First-principles data

Pb2SSe [P4/mmm], (110) surface, 11.9 Å film | DFT-LDA | surface energy per unit area: 0.32 J/m²
Pd [Fm-3m], (001) surface, 5.8 Å film | GGA-PBEsol | surface energy per unit area: 1.91 J/m²; vs observed: Pd (fcc, Fm-3m): mean surface energy = 2.1 J/m²